{"compound": "a-InGaZnO (In:Ga:Zn = 1:3:2)", "system": "O atom (bonded to 1 Ga and 3 Zn; 3.32 Å from the defect) at an O vacancy (charge +2; the missing O was bonded to 1 In, 1 Ga and 2 Zn; nearest metals In at 2.4 Å, Zn at 2.5 Å, Zn at 2.8 Å, Ga at 3.0 Å and Ga at 3.3 Å)", "method": "r²SCAN", "remark": "not checked against measurements; a learned potential made the glass; without the cell's charged background, about 0.2 eV higher per unit of positive charge; with the core hole its sign may differ", "initial-state O 1s core-level binding energy shift relative to the O average in the defect-free film [eV]": 0.23, "O 1s binding energy shift in the initial-state approximation, relative to the same atom without the defect [eV]": 0.04}